OH on Si(100)-(2×1) with each dimer atom capped by a single Cl, coverage 0.85 per nm², reacted: its O on 2 Si, inserted into a surface bond, and in the surface 1 Si-Si bond opened
functional: r2SCAN+rVV10
remark: not checked against measurements; electrons probably enter the slab's conduction band, so it's sensitive to the cell and method; other products may be lower
reactive adsorption energy from the gas (negative if exothermic): -2.86 eV

MoF6 on a-SiO2 with 2.1 OSiMe3 and 2.1 OH per nm², coverage 0.69 per nm², reacted: split into MoCH3F5 (with CH3 from the surface, unbound) and F (on Si), 1 Mo-F bond opened
functional: ωB97M-V//r2SCAN+rVV10
remark: not checked against measurements; one small patch, and a learned potential made the glass; the surface is metastable, as it has a lower form; other products may be lower
reactive adsorption energy from the gas (negative if exothermic): -1.18 eV

Si0.5Ge0.5(100)-(2×1) with H-capped dimers (one H per dimer atom) and adsorbed SF6, coverage 0.82 per nm², reacted: split into SF4 (unbound) and 2 × F (on Si), 2 S-F bonds opened
functional: rev-vdW-DF2//r2SCAN+rVV10
remark: not checked against measurements; one random arrangement of the alloy; other products may be lower
reactive adsorption energy from the gas (negative if exothermic): -3.86 eV